First-principles data

formula & space group & case & method & remark & result \\
\hline
CoO$_{6}$Sr$_{2}$Te & No. 14 & Fe$_{Co}$ center, sublattice concentration 1/4 & r2SCAN meta-GGA & - & theoretical widest gap near the Fermi level 1.053 eV; theoretical gap between filled and empty levels 0.137 eV \\
Ag2SO3 & P21/c & (001) surface, 14.1 Å film & rVV10 & doubtful: it includes the strain energy of another functional's geometry & surface energy 0.49 J/m² \\
BaGa$_{2}$Pd$_{2}$Sr & No. 164 & Si$_{Ga}$ center, sublattice concentration 1/8 & r2SCAN meta-GGA & - & lattice constant a 4.355 Å; lattice constant c 9.398 Å; mean distance from the doped site to its 3 nearest neighbours 2.430 Å; change in volume per atom -0.474 % \\
C$_{2}$Hf$_{4}$SeSn(11-20) slab & No. 187 & 6.7 Å thick layer & r2SCAN meta-GGA & - & density of states within about 0.2 eV of the Fermi level 0.508 states/eV per atom \\
CeInPd$_{2}$ & No. 194 & Ag$_{In}$ center, sublattice concentration 1/8 & DFT (PBEsol) & - & lattice constant a 4.591 Å; lattice constant c 8.866 Å; mean distance from the doped site to its 6 nearest neighbours 2.766 Å; change in volume per atom -0.502 % \\
Hf$_{3}$S$_{7}$TeZr & No. 6 & Zr$_{Hf}^{×}$ center (next to 4 S), 24-site supercell & r2SCAN+D3(BJ) & doubtful: the average over energy may be far from the value at the Fermi level itself, and can even change the other way & density of states within about 0.4 eV of the Fermi level 0.127 states/eV per atom \\
TiMoSTe3 & P3m1 & neutral S-on-Mo antisite, 54-atom cell & DFT-LDA & doubtful & net spin moment of the cell 0.000 μB \\
TaNbMo2S8 & Pmm2 & Bi substituting for Nb, 1 in 4 & vdW-DF-cx & - & density of states within about 0.4 eV of the Fermi level 0.238 states/eV per atom \\